| Crystal | Space group | Method | Remark | E − EZB [meV/atom] |
|---|---|---|---|---|
| rock-salt MgSe | Fm-3m | WC | - | -52.49 |
| wurtzite GaAs | P63mc | r²SCAN+D3(BJ) | - | 11.79 |
| ZnS | P63/mmc | r²SCAN+D3(BJ) | - | 322.2 |
| WZ AlAs | - | r²SCAN+D3(BJ) | doubtful: it includes the strain energy of another functional's geometry | 6.73 |
| wurtzite MnN | - | DFT (PBEsol) | doubtful | 96.45 |
| GaP | I-4m2 | DFT (PBEsol) | doubtful: it includes the strain energy of another functional's geometry | 400.7 |
| wurtzite CdS | P63mc | revPBE+D3(BJ) | doubtful: it includes the strain energy of another functional's geometry | -1.79 |
| rock-salt CdTe | Fm-3m | DFT (PBEsol) | doubtful: it includes the strain energy of another functional's geometry | 124.8 |